Calculated properties

SrCaAl2O6 (space group P4/mmm), +1.5% [001] uniaxial strain | DFT (PBE) | mean atomic volume 11.0 Å³/atom
PbSiGe2 (space group P3m1), -0.75% [0001] uniaxial strain | DFT-LDA | DOS within ~0.2 eV of EF 0.124 states/eV per atom
SnSi7C8 (space group R3m), -1.5% uniaxial strain along [0001] | PET-OMAD-S+D3(BJ) (machine-learned potential) | mean atomic volume 10.7 Å³/atom
Fe2Co2BC (space group Pm) | DFT (PBE) | magnetic moment 0.75 Bohr magnetons per atom
ordered W0.5Mo0.5N (space group P3m1) | LAK | total density of states (TDOS) at EF 0.306 states/eV per atom
Ag2CuAl (space group P4/mmm) | DFT (PBEsol) | a 3.997 Å | unit cell dimension c 3.716 Å | crystallographic density Dx 8.568 g/cm3 | mean nearest-neighbour distance 2.729 Å | shortest bond length from Al to its first coordination sphere 2.729 Å | maximum distance from Al to its first-shell neighbors 2.826 Å
HfWN2 (space group P-6), +2.25% biaxial strain in the (0001) plane | DFT (r2SCAN) | strain along the (0001) plane normal -1.002 %
TaNbSe5 (space group I4mm) | RPBE | DOS within ~0.2 eV of EF 0.523 states/eV per atom
BaCaMg4P4 (space group P2/m), biaxially strained by +1% in the (100) plane | MACE-MPA-0 (machine-learned potential) | mean atomic volume 23.6 Å³/atom
Li2SnN2 (space group P-3m1), [0001], [1-100] shear strain component = +2.25% | r2SCAN+rVV10 (remark: without LO-TO splitting) | highest phonon wavenumber at q = 0 (without LO–TO splitting) 598 cm⁻¹
WReS2Te2 (space group P-6m2) | PBE+D3(BJ) | DOS within ~0.2 eV of EF 0.344 states/eV per atom
AgCd2CCl (space group Imma), chemically ordered, Ima2 | DFT (PBE) | E_form 0.27 eV/atom
ordered Zr0.25Ti0.75Si (space group Pm) | DFT-LDA | mean atomic volume 15.0 Å³/atom
ordered Mg0.75Zn0.25O (space group R-3m) | DFT (PBE) | calculated electronic band gap 3.14 eV
Ca2NiH4 (space group Cmmm) | PET-OMat-S (machine-learned potential) | Hill-averaged shear modulus GH 27.34 GPa | Young's modulus E in the Hill approximation 67.27 GPa | Voigt-Reuss-Hill Poisson ratio ν_VRH 0.230 | longitudinal sound speed in the polycrystalline material 5.376 km s⁻¹ | polycrystalline transverse sound velocity 3.182 km s⁻¹ | Debye temperature from elastic constants 451.5 K
V2SiC (space group P4/mmm) | DFT (r2SCAN) | c13 84.50 GPa | c33 409.0 GPa | c44 61.37 GPa | Voigt-Reuss-Hill Poisson ratio ν_VRH 0.286 | longitudinal sound speed in the polycrystalline material 8.068 km s⁻¹ | polycrystalline transverse sound velocity 4.417 km s⁻¹
NaIO2H2 (space group Cmcm) | vdW-DF2 (remark: doubtful) | harmonic mean of the directional hole effective masses 1.068 m₀
Tl2InI3 (space group Cmmm) | DFT-LDA | mean atomic volume 33.2 Å³/atom
CuAu-ordered Ga0.5Al0.5N | DFT (PBE) | calculated electronic band gap 2.65 eV
stishovite (SiO2), at 8 gigapascals | PBEsol+D3(BJ) | effective mass of electrons 0.45 m₀ [experimental value: SiO2 (amorphous): electron mass 0.5 m_e (film, tunnelling effective mass, thermally grown thin oxide, Fowler-Nordheim tunnelling)]
K2Cd2Cl3I3 (space group P-4m2) | PET-OMat-S (machine-learned potential) | mean atomic volume 39.1 Å³/atom
ordered Ta0.5Nb0.5N (space group Pmm2), biaxially strained by +2% in the (010) plane | DFT (PBE) (remark: doubtful) | DOS within ~0.2 eV of EF 0.052 states/eV per atom
PdIn (space group Pm-3m) | DFT (r2SCAN) (remark: without LO-TO splitting) | highest phonon wavenumber at q = 0 (without LO–TO splitting) 141 cm⁻¹
ordered Ge0.5Sn2.5N4 (space group I-4) | PET-OMat-S (machine-learned potential) | bulk elastic modulus 91 GPa
Na2TaNbO6 (space group P4/mmm) | DFT (PBE) (remark: doubtful: it includes the strain energy of another functional's geometry) | E_form -2.55 eV/atom
ordered Ge0.25Si0.75O2 (space group Immm), (010) plane strained biaxially by +3%, remaining dimensions unchanged | PET-OMat-S (machine-learned potential) (remark: without LO-TO splitting) | highest phonon wavenumber at q = 0 (without LO–TO splitting) 812 cm⁻¹
Ca2AlBiO6 (space group Fm-3m), at 6 gigapascals | PBE0@PBE | calculated electronic band gap 3.48 eV
tetragonal zircon BiVO4 (space group I41/amd), +2.4% uniaxial strain along [110], other dimensions held | DFT (PBE) | mean nearest-neighbour distance 1.855 Å | shortest bond length from V to its first coordination sphere 1.734 Å | maximum distance from V to its first-shell neighbors 1.734 Å
LuGaO3 (space group C2/m) | MACE-MPA-0 (machine-learned potential) | mean atomic volume 13.1 Å³/atom
Cd5S2Se2Te (space group I-4m2) | DFT (r2SCAN) | mean atomic volume 28.6 Å³/atom
InSe, sheet | rSCAN | effective mass of electrons 0.20 m₀
Ga8N5P3 (space group P3m1), biaxially strained by +1.5% in the (0001) plane | PET-OMAD-S+D3(BJ) (machine-learned potential) | strain-induced change in total energy 4.707 meV/atom | average of the two in-plane principal stresses (tension taken as positive) 3.516 GPa